Compound & Space group & Case & Theory & Theoretical band gap [eV] & lab value \\
\hline
TaMnFeSn & F-43m & (110) surface, 8.6 Å film & r²SCAN & 0.0 & - \\
La6GeSe5 & C2/m & (010) surface, 12.8 Å film & HSE06 & 0.0 & - \\
BFeTa(10$\bar{1}$0) surface & P$\bar{6}$2m & film thickness 5.1 Å & HSE06 & 0.0 & - \\
HLaS$_2$(010) surface & P2$_1$/m & film thickness 13.2 Å & HSE06 & 3.7 & - \\
Pb2Sn4S4TeSe & Cm & - & SCAN0 & 2.2 & - \\
Ir$_2$NiRu$_3$(11$\bar{2}$0) surface & P3m1 & film thickness 5.4 Å & r2SCAN+rVV10 & 0.0 & - \\
Mg$_4$ScSe$_5$(100) surface & I4/mmm & film thickness 3.8 Å & HSE06 & 0.0 & - \\
Mo6Ni7 & R-3m & (10-11) surface, 8.0 Å film & HSEsol & 0.0 & - \\
PtRh$_8$ & - & (110) thin film, ~11 Å slab cut parallel to {100} of the cubic parent structure, with Co occupying the outermost Rh sites & EV93 & 0.0 & - \\
MgZr3Pt2PdAl2 & Amm2 & (010) surface, 18.6 Å film & HSE06 & 0.0 & - \\
MgRh$_2$Zn$_2$(100) surface & P4/mbm & film thickness 3.4 Å & LDA & 0.0 & - \\
GaO & Immm & - & HISS & 3.8 & - \\
CdSn$_4$Te$_5$ & I4 & - & HSE06 & 0.0 & - \\
Al2S3 & C2/m & (100) surface, 22.3 Å film & TM & 1.8 & bulk Al2S3 (P61): band gap 4.1 eV \\
BrN$_3$Pb & P2$_1$/m & - & HSE06 & 3.9 & - \\
Cl$_6$KV & F$\bar{4}$3m & - & HISS & 2.5 & - \\
AlNaSe$_2$(010) surface & C2/c & film thickness 13.2 Å & HSEsol & 3.7 & - \\
Fe$_3$Ge$_2$Pb & P6/mmm & - & PBEsol+DMFT & 0.0 & - \\
ZrRhCuIn & F-43m & - & WC & 0.0 & - \\
MnRh$_3$Sc$_2$ & Cmmm & - & PBEsol & 0.0 & - \\
Br$_2$ClY & C2/m & - & optB88-vdW & 3.2 & - \\
AsCa$_2$H(100) surface & P4/nmm & film thickness 8.7 Å & GW (G₀W₀@r2SCAN) & 2.8 & - \\
As$_4$Ca$_4$CsKRb$_2$ & I4mm & - & PBEsol+D3(BJ) & 1.6 & - \\
Bi$_3$O$_{14}$Sb$_5$ & P1 & - & HSE06 & 2.2 & - \\
Cu$_5$Rh & - & (010) thin film, thickness t ≈ 7 Å & PBEsol & 0.0 & - \\
AlCu$_2$PtSc$_4$ & R$\bar{3}$m & - & HISS & 0.0 & - \\
At$_2$Bi$_3$LiO$_4$ & Amm2 & - & HSE06 & 1.8 & - \\
Co$_2$Ga$_5$Sr & Immm & - & r²SCAN & 0.0 & - \\
Ga$_4$LaNiRu$_2$(10$\bar{1}$0) surface & R$\bar{3}$m & film thickness 4.8 Å & HSE06 & 0.0 & - \\
TaW & P-1 & - & r²SCAN & 0.0 & - \\
Al$_4$Co$_2$CuPt & I4/mmm & - & PBEsol+DMFT & 0.0 & - \\
Co2NiAgAl4 & Cmmm & (100) surface, 12.1 Å film & HSE06 & 0.0 & - \\